According to SOGGA, InAl₃N₂As₂ (space group Cm, No. 8) (remark: doubtful: it includes the strain energy of another functional's geometry) has an E_f of -0.36 eV/atom. At the PET-OMat-S (machine-learned potential) level, ScTa₃Zr₂ (space group P-62m, No. 189) shows an elastic stiffness c11 of 94.71 GPa, an elastic stiffness c12 of 187.8 GPa, an elastic stiffness c13 of 82.82 GPa, an elastic stiffness c33 of 209.6 GPa and an elastic stiffness c44 of 21.64 GPa. At the PET-MAD-S 1.6 (machine-learned potential) level, MgAgZn (space group P-6m2, No. 187) shows a compression modulus of 72 GPa. At the PET-OMat-S (machine-learned potential) level, SrAg₃Ga (space group I4mm, No. 107) (remark: without LO-TO splitting) shows a highest-frequency Γ mode without LO–TO splitting of 176 cm⁻¹. At the MACE-MPA-0 (machine-learned potential) level, PdNi₂Tl (space group P4/mmm, No. 123) shows an isotropic shear modulus μ (Hill approximation) of 46.77 GPa, an E_Hill of 124.5 GPa, an elastic stiffness c11 of 169.0 GPa, an elastic stiffness c12 of 101.5 GPa, an elastic stiffness c13 of 104.1 GPa and an elastic stiffness c33 of 148.3 GPa. At the HSE06+BSE level, TlHF₂ (space group R-3m, No. 166) (-0.5% uniaxial strain along [0001]) shows a ground-state direct-exciton binding energy of 1.043 eV, an energy of the first bright exciton of 4.473 eV and a RI at 589 nm (incl. excitons) of 1.817. According to OFR2, Ti3W (space group Amm2) has an E_f of 0.04 eV/atom. According to WC, NaCaLaBr6 (space group P3) has a calculated band-gap energy of 3.32 eV. According to r2SCAN, Cd₂Zn₄SeS₅ (space group P1, No. 1) has an εs of 9.0. According to HSE06, L21 MnFe₂Ga (space group Fm-3m, No. 225) (remark: not the ground state; doubtful) has an E_f of 0.16 eV/atom. At the PET-OMAD-S (machine-learned potential) level, Ba₄TeO₃ (space group Pm-3m, No. 221) shows a cell volume per atom of 28.0 Å³/atom. At the PBEsol level, PbCaF4 (space group P4/mmm) shows a compression modulus of 80 GPa. According to HSE06, V₆CN₂ (space group P-31m, No. 162) (on the lattice of Ta6CN2) has a calculated band-gap energy of 0.00 eV. At the r2SCAN level, Ta₂MoNi (space group P4/mmm, No. 123) shows a density of electronic states g(E) within roughly 0.2 eV on either side of the Fermi level of 0.866 states/eV per atom and a mean magnitude of the group velocity on the Fermi surface of 3.411 10⁵ m/s. At the AM05 level, LuTe (lutetium monotelluride) (space group P-6m2, No. 187) shows a density of electronic states g(E) within roughly 0.2 eV on either side of the Fermi level of 1.006 states/eV per atom and a mean magnitude of the group velocity on the Fermi surface of 3.776 10⁵ m/s. At the PBEsol level, W₃Mo₂C₅ (space group P-6m2, No. 187) shows a room-temperature resistivity of 9.8 μΩ·cm.